Ti_2 adsorbed on pristine β-Si₃N₄(0001) (lowest form found, including any reaction with the surface) was studied in r2SCAN+rVV10 (remark: it reacts with the surface, and a lower structure may well be missing; the surface is metastable, as it has a lower form), where its min. d(Ti–Ti), intracluster equals 2.75 Å, its d_min(N_surf) equals 1.88 Å, its cluster net charge from Bader analysis equals 3.50 e and its net Hirshfeld spin moment of the cluster equals 1.5 μB.